At the r2SCAN+rVV10 level, amorphous B42C41Si10H7 at 2.721 g/cm³ (remark: a learned potential made the glass; the glass is under strong stress; this method failed its lab check; its conductivities tend to be low) shows an Allen-Feldman thermal conductivity at 100 K of 0.471 W m⁻¹ K⁻¹, an Allen-Feldman thermal conductivity at 150 K of 0.839 W m⁻¹ K⁻¹, an Allen-Feldman thermal conductivity at 200 K of 1.17 W m⁻¹ K⁻¹, an Allen-Feldman thermal conductivity at 250 K of 1.44 W m⁻¹ K⁻¹, an Allen-Feldman thermal conductivity at 400 K of 1.95 W m⁻¹ K⁻¹ and an Allen-Feldman thermal conductivity at 500 K of 2.13 W m⁻¹ K⁻¹. At the r2SCAN+rVV10 level, amorphous 72.8HfO2·15.6Y2O3·11.6SiO2 (remark: a learned potential made the glass; this method failed its lab check; its conductivities tend to be low) shows an Allen-Feldman thermal conductivity at 600 K of 0.933 W m⁻¹ K⁻¹.